DFT results

According to DFT (r2SCAN), B2 LaZn has a density of states within about 0.4 eV of the Fermi level of 0.934 states/eV per atom. At the DFT (LDA) level, Ti6SeS5 (P-6m2) (remark: doubtful: the average over energy may be far from the value at the Fermi level itself, and can even change the other way) shows a density of states within about 0.4 eV of the Fermi level of 0.577 states/eV per atom. According to vdW-DF-cx, TiW₃Cu₄ (I4mm) has a density of states within about 0.4 eV of the Fermi level of 0.799 states/eV per atom and an energy of mixing from TiCu and WCu in the P4/nmm structure of 27.03 meV/atom. At the rSCAN level, TaWN2 (P3m1) shows a density of states within about 0.4 eV of the Fermi level of 0.606 states/eV per atom. At the PW91 level, Fe₂HfO₄ (Fd-3m) shows a density of states within about 0.4 eV of the Fermi level of 0.567 states/eV per atom, a spin polarisation near the Fermi level of -99.91 % and a largest spin moment on one atom of 3.494 μB. According to DFT (r2SCAN), Bi_Se (site 2 of 3) in ordered NbWS₂.₅Se₁.₅ (P3m1) (1 out of 9) has a density of states within about 0.4 eV of the Fermi level of 0.351 states/eV per atom. According to DFT (r2SCAN), Sr substituting for La in LaY3Se4 (Pm-3m) (12.5% Sr) has a density of states within about 0.4 eV of the Fermi level of 0.506 states/eV per atom. At the vdW-DF-C09 level, C_Al⁰ in antiperovskite Sc₃AlC (Pm-3m) (40 atoms per supercell) shows a density of states within about 0.4 eV of the Fermi level of 0.351 states/eV per atom. According to DFT (PBEsol), B_N (next to 1 Hf and 5 Ti) in TiHfCN (P4mm) (1 out of 8) has a density of states within about 0.4 eV of the Fermi level of 0.239 states/eV per atom. At the DFT (PBE) level, Zr₂TaTiSi₈ (Cm) shows a density of states within about 0.4 eV of the Fermi level of 0.358 states/eV per atom and an energy of mixing from ZrTiSi4 and ZrTaSi4 in the Amm2 structure of -4.750 meV/atom. According to DFT (PBEsol), V_Ge⁰ (next to 4 Ge) in Ge₂Sn (P-3m1) (24 atoms per supercell) has a density of states within about 0.4 eV of the Fermi level of 0.324 states/eV per atom. According to DFT (LDA), a neutral N vacancy in MoN (P63/mmc) (32-atom cell) has a density of states within about 0.4 eV of the Fermi level of 0.431 states/eV per atom. At the DFT (r2SCAN) level, V_Ge⁰ (10-fold site) in MoGeSi (Pmn2₁) (24 atoms per supercell) shows a density of states within about 0.4 eV of the Fermi level of 0.354 states/eV per atom. According to PW91, Sn_Ga in YGa₂ (P6/mmm) (6.25% Sn substitution) has a density of states within about 0.4 eV of the Fermi level of 0.423 states/eV per atom. According to DFT (PBEsol), Nb₂CuAl (Pmmm) (-0.5% biaxial strain in the (001) plane, {100} in the parent tetragonal cell) has a density of states within about 0.4 eV of the Fermi level of 0.657 states/eV per atom. According to DFT (PBEsol), C_N (next to 1 Hf and 5 Ti) in ordered Hf₀.₄Ti₀.₆N (I4/mmm) (1 out of 25) has a density of states within about 0.4 eV of the Fermi level of 0.377 states/eV per atom. According to DFT (PBE), Bi substituting for Ge in Si3C2Ge (P3m1) (1 in 4) has a density of states within about 0.4 eV of the Fermi level of 0.212 states/eV per atom. At the r2SCAN+D3(BJ) level, Cuᵢ⁰ in lautite (CuAsS) (Pnma) (24 atoms per supercell) shows a density of states within about 0.4 eV of the Fermi level of 0.146 states/eV per atom. At the DFT (PBEsol) level, C_N (site 2 of 3) in Ga₄Al₂N₃P₃ (Cm) (16.7% C substitution) shows a density of states within about 0.4 eV of the Fermi level of 0.106 states/eV per atom. According to DFT (r2SCAN), V_Sn⁰ (site 1 of 2) in Ag₁₁CuSn₄ (Fmm2) (32 atoms per supercell) has a density of states within about 0.4 eV of the Fermi level of 0.264 states/eV per atom. At the DFT (r2SCAN) level, Mo_W⁰ (next to 3 Ge and 7 Si) in W₂MoGeSi₅ (Cm) (27 atoms per supercell) shows a density of states within about 0.4 eV of the Fermi level of 0.110 states/eV per atom. According to PBE+D3(BJ), Se_S (site 1 of 6) in PdTiMoS₆ (Cm) (1 out of 30) has a density of states within about 0.4 eV of the Fermi level of 0.249 states/eV per atom. At the DFT (PBEsol) level, Ta2NbVN4 (P3m1) shows a density of states within about 0.4 eV of the Fermi level of 0.283 states/eV per atom. At the DFT (PBE) level, Hf_Zr (site 2 of 2) in ordered Zr₀.₇₅Ti₀.₂₅N (R-3m) (1 out of 12) shows a density of states within about 0.4 eV of the Fermi level of 0.357 states/eV per atom. At the rVV10 level, PtMo₃Se₈ (Pmm2) shows a density of states within about 0.4 eV of the Fermi level of 0.367 states/eV per atom. According to DFT (r2SCAN), α-NaFeO2 (R-3m) (remark: not the ground state) has a density of states within about 0.4 eV of the Fermi level of 0.027 states/eV per atom, a spin polarisation near the Fermi level of 0.68 % and a largest spin moment on one atom of 3.957 μB. Measurements on NaFeO2 (β, Pna21) find an ordered moment of 4.2 μB (for Fe, 290 K). At the DFT (PBE) level, N_C in HfNbC₂ (P3m1) (1 out of 18) shows a density of states within about 0.4 eV of the Fermi level of 0.425 states/eV per atom. According to DFT (PBE), V_Pb⁰ in Ta₆InPb (Pm-3) (32 atoms per supercell) has a density of states within about 0.4 eV of the Fermi level of 1.158 states/eV per atom. According to DFT (PBE), Zn_Co (site 3 of 3) in Fe₉Co₇ (Pm-3m) (1 out of 14) has a density of states within about 0.4 eV of the Fermi level of 0.622 states/eV per atom, a spin polarisation near the Fermi level of -43.62 %, a net spin moment of the cell of 71.49 μB and a largest spin moment on one atom of 2.789 μB. According to DFT (PBE), SnSi4C3Ge2 (Cm) has a density of states within about 0.4 eV of the Fermi level of 0.167 states/eV per atom. According to DFT (LDA), Fe_Ni in tetragonal NiZn (25% Fe substitution) has a density of states within about 0.4 eV of the Fermi level of 0.761 states/eV per atom, a spin polarisation near the Fermi level of -50.12 %, a net spin moment of the cell of 1.898 μB and a largest spin moment on one atom of 1.765 μB. At the DFT (PBEsol) level, Nbᵢ⁰ in Ba₂ZrNbO₆ (P4/mmm) (30 atoms per supercell) (remark: doubtful) shows a density of states within about 0.4 eV of the Fermi level of 0.249 states/eV per atom.